According to BEEF-vdW, the (101) surface of Rb2TeBr4I2 (I4/m) (12.7 Å film) has an ionization potential (IP) of 6.17 eV.